crystal & symmetry & theory & remark & result \\
\hline
La$_{6}$C$_{2}$BiSb & Fm-3m & r2SCAN & - & density 6.990 g/cm³; nearest-neighbor distance averaged over all atoms 2.819 angstrom; a-axis lattice constant 10.41 angstrom; average bond length from Sb to its 12 closest atoms 3.682 angstrom; average bond length from Bi to its 12 closest atoms 3.682 angstrom \\
Ga$_{2}$Ba$_{3}$Si$_{4}$ & C2/m & HSE06 & doubtful: it includes the strain energy of another functional's geometry & ΔH$_{f}$ -0.5 eV per atom \\